RPBE//rev-vdW-DF2 run on H2O(ads) → OH(ads) + H(ads) on the Ru(0001) surface (remark: not checked against measurements) finished: energy change of the surface reaction, each species adsorbed on its own = -0.28 eV